Calculated properties

C4H6CdClN2O4P (P-1) by r²SCAN+rVV10 => magnitude of CQ(Cl) 12.4 MHz, Cl NQR frequency ν_NQR (highest line) 6.93 MHz
GeVTe₄ (Cmc2₁, orthorhombic) by r²SCAN+rVV10 => magnitude of CQ(V) 4.09 MHz, V NQR frequency ν_NQR (highest line) 0.867 MHz
NaTl₂ScI₆ (R3, rhombohedral) by r²SCAN+rVV10 => magnitude of CQ(Sc) 0.900 MHz, Sc NQR frequency ν_NQR (highest line) 0.193 MHz
RbGa(SeO₄)₂ (C2/m, monoclinic) by DFT (r2SCAN) => magnitude of CQ(Ga) 5.79 MHz, Ga NQR frequency ν_NQR (highest line) 3.18 MHz, electric field gradient Vzz at Se -5.96 ×10²¹ V/m², ηQ(Se) 0.32
La2Zr2O5S2 (I4/mmm) by DFT (r2SCAN) => magnitude of CQ(Zr) 19.8 MHz, Zr NQR frequency ν_NQR (highest line) 5.93 MHz, electric field gradient Vzz at S 0.45 ×10²¹ V/m², ηQ(S) 0.00, magnitude of CQ(S) 0.758 MHz, S NQR frequency ν_NQR (highest line) 0.379 MHz
CsMnICl₂ (R3̄m, rhombohedral) by r²SCAN+U+rVV10 => magnitude of CQ(Cl) 11.4 MHz, Cl NQR frequency ν_NQR (highest line) 6.25 MHz
ordered Ba₀.₅Sr₀.₅MoO₄ (I4̄m2, tetragonal) by DFT (r2SCAN) => magnitude of CQ(Sr) 11.6 MHz, Sr NQR frequency ν_NQR (highest line) 1.94 MHz
BaCu₈As₄ (I4/m, tetragonal) by DFT (r2SCAN) => magnitude of CQ(As) 29.1 MHz, As NQR frequency ν_NQR (highest line) 14.9 MHz
β-CsCoO₂ by r²SCAN+U => magnitude of CQ(Co) 148 MHz, Co NQR frequency ν_NQR (highest line) 29.9 MHz
In₂GaBr₃ (Immm, orthorhombic) by r²SCAN+rVV10 => magnitude of CQ(Ga) 6.29 MHz, Ga NQR frequency ν_NQR (highest line) 3.17 MHz
SrB₂Se₆ (Cmc2₁, orthorhombic) by r²SCAN+rVV10 => magnitude of CQ(B) 0.287 MHz, B NQR frequency ν_NQR (highest line) 0.159 MHz
Ti₄CrSi₃ (I4/mcm, tetragonal) by DFT (r2SCAN) => magnitude of CQ(Cr) 8.14 MHz, Cr NQR frequency ν_NQR (highest line) 4.09 MHz
Ba2ScAlS5 (Cmc21) by r²SCAN+rVV10 => magnitude of CQ(Al) 5.41 MHz, Al NQR frequency ν_NQR (highest line) 1.51 MHz
Cs₂NaTaSe₄ (Fddd, orthorhombic) by r²SCAN+rVV10 => magnitude of CQ(Na) 2.77 MHz, Na NQR frequency ν_NQR (highest line) 1.39 MHz, electric field gradient Vzz at Ta -2.95 ×10²¹ V/m², ηQ(Ta) 0.62, magnitude of CQ(Ta) 226 MHz, Ta NQR frequency ν_NQR (highest line) 46.6 MHz
NaInThCl₆ (P3̄1c, trigonal) by r²SCAN+rVV10 => magnitude of CQ(In) 10.4 MHz, In NQR frequency ν_NQR (highest line) 1.73 MHz, electric field gradient Vzz at Th 2.55 ×10²¹ V/m², ηQ(Th) 0.00, magnitude of CQ(Th) 192 MHz, Th NQR frequency ν_NQR (highest line) 57.5 MHz
KMgI₂Cl (P2₁/m, monoclinic) by r²SCAN+rVV10 => magnitude of CQ(Mg) 5.40 MHz, Mg NQR frequency ν_NQR (highest line) 1.60 MHz, electric field gradient Vzz at Cl 6.30 ×10²¹ V/m², ηQ(Cl) 0.16, magnitude of CQ(Cl) 12.4 MHz, Cl NQR frequency ν_NQR (highest line) 6.25 MHz
C20H10ClFN2O (P-1) by r²SCAN+rVV10 => magnitude of CQ(Cl) 69.3 MHz, Cl NQR frequency ν_NQR (highest line) 34.8 MHz, electric field gradient Vzz at F 27.3 ×10²¹ V/m², ηQ(F) 0.22
Au₂CuGa (Amm2, orthorhombic) by DFT (r2SCAN) => magnitude of CQ(Ga) 14.7 MHz, Ga NQR frequency ν_NQR (highest line) 8.26 MHz
C₃₀H₃₀Gd₂N₂O₁₆ (P1̄, triclinic) by r²SCAN+rVV10 => magnitude of CQ(Gd) 159 MHz, Gd NQR frequency ν_NQR (highest line) 90.7 MHz
NaLaNb₂O₇ (I4̄m2, tetragonal) by DFT (r2SCAN) => magnitude of CQ(La) 19.2 MHz, La NQR frequency ν_NQR (highest line) 4.11 MHz, electric field gradient Vzz at Nb -4.55 ×10²¹ V/m², ηQ(Nb) 0.02, magnitude of CQ(Nb) 35.2 MHz, Nb NQR frequency ν_NQR (highest line) 5.87 MHz
Ca2Mn2Si4O11(OH)4·2H2O (C2) by r²SCAN+U => magnitude of CQ(Mn) 17.1 MHz, Mn NQR frequency ν_NQR (highest line) 4.57 MHz
Ca₂Cu₂Ag (P4/mbm, tetragonal) by DFT (r2SCAN) => magnitude of CQ(Cu) 21.8 MHz, Cu NQR frequency ν_NQR (highest line) 10.9 MHz, electric field gradient Vzz at Ag 8.24 ×10²¹ V/m², ηQ(Ag) 0.00
RbLi₂(OH)₃ (P2₁/m, monoclinic) by DFT (r2SCAN) => magnitude of CQ(Li) 0.116 MHz, Li NQR frequency ν_NQR (highest line) 0.067 MHz
Pt4Ga3Al (R3) by DFT (r2SCAN) => magnitude of CQ(Al) 5.53 MHz, Al NQR frequency ν_NQR (highest line) 1.66 MHz
Hf₃Ni₂CuZn₃ (P6̄2m, hexagonal) by DFT (r2SCAN) => magnitude of CQ(Ni) 27.0 MHz, Ni NQR frequency ν_NQR (highest line) 13.5 MHz, electric field gradient Vzz at Cu 1.47 ×10²¹ V/m², ηQ(Cu) 0.00, magnitude of CQ(Cu) 7.80 MHz, Cu NQR frequency ν_NQR (highest line) 3.90 MHz
manganite (manganese(III) oxyhydroxide) by r²SCAN+U => magnitude of CQ(H) 0.162 MHz, H NQR frequency ν_NQR (highest line) 0.122 MHz
InGeF₃ (P2₁/m, monoclinic) by r²SCAN+rVV10 => magnitude of CQ(Ge) 91.3 MHz, Ge NQR frequency ν_NQR (highest line) 15.2 MHz
SrNiPtGa₂ (P4/nmm, tetragonal) by DFT (r2SCAN) => magnitude of CQ(Ni) 6.05 MHz, Ni NQR frequency ν_NQR (highest line) 3.03 MHz
SrMg4In8 (I4/mmm) by DFT (r2SCAN) => magnitude of CQ(Mg) 1.32 MHz, Mg NQR frequency ν_NQR (highest line) 0.377 MHz
SrPdAuIn₂ (P4/nmm, tetragonal) by DFT (r2SCAN) => magnitude of CQ(Pd) 93.7 MHz, Pd NQR frequency ν_NQR (highest line) 28.1 MHz
RbBa₂TeO₆ (P2₁/c, monoclinic) by DFT (r2SCAN) => magnitude of CQ(Ba) 41.4 MHz, Ba NQR frequency ν_NQR (highest line) 21.4 MHz, electric field gradient Vzz at Te -5.25 ×10²¹ V/m², ηQ(Te) 0.76
La₅Ni₂Ge (I4/mcm, tetragonal) by DFT (r2SCAN) => magnitude of CQ(Ge) 15.4 MHz, Ge NQR frequency ν_NQR (highest line) 2.56 MHz